Crystal, Symmetry, Theory, 400–700 nm absorption cross section per volume of a sphere in water in the small-particle limit [μm²/μm³], 700–1350 nm absorption cross section per volume of a sphere in water in the small-particle limit [μm²/μm³]
Mg3Pt12Ga, "P4/mmm, tetragonal", DFT-r2SCAN, 12, 4.3
SrAu2In6, "P4/mmm, tetragonal", DFT-r2SCAN, 8.4, 1.7
LaYNiPt, "Amm2, orthorhombic", DFT-r2SCAN, 18, 6.7
Ta6W5Ge, "Immm, orthorhombic", DFT-r2SCAN, 11, 3.7
Ag2Zn5, "C2/m, monoclinic", DFT-r2SCAN, 9.5, 2.2
Sc4Rh2PtZn, R-3m, DFT-r2SCAN, 24, 6.1
Nb5RuPt4, "P4/mmm, tetragonal", DFT-r2SCAN, 11, 3.9
Mg13Ga16, "I-43m, cubic", DFT-r2SCAN, 5.2, 1.6
LaMg5Ga2, Immm, DFT-r2SCAN, 14, 3.9
Y5CuAg4, P4/mmm, DFT-r2SCAN, 33, 7.2
TmMg2, P63/mmc, DFT-r2SCAN, 23, 4.9
Mg4ZnGa3, "P4/mmm, tetragonal", DFT-r2SCAN, 11, 0.58
La3GeS2, "P-3m1, trigonal", r²SCAN+rVV10, 18, 12
La2NiAg2, "C2/m, monoclinic", DFT-r2SCAN, 21, 5.9
Pd6Au2BP, R-3, DFT-r2SCAN, 16, 4.8
tantalum(IV) selenide, "P63mc, hexagonal", r²SCAN+rVV10, 24, 5.6
Y2AgGe, "Amm2, orthorhombic", DFT-r2SCAN, 21, 6.7
Sc2NbZn, "P4/mmm, tetragonal", DFT-r2SCAN, 17, 5.3
Ca2LaAl, P4mm, DFT-r2SCAN, 32, 5.3
Sr2AuZn4Ge3, P-4m2, DFT-r2SCAN, 13, 7.9
BaPdPtAs2, "I4/mmm, tetragonal", DFT-r2SCAN, 22, 8.0
Y5PtIn2, "Pbam, orthorhombic", DFT-r2SCAN, 23, 6.1
Fe2Co3Si, "Cmmm, orthorhombic", DFT-r2SCAN, 12, 6.2
Heusler Cu2MnIn, -, DFT-r2SCAN, 22, 5.2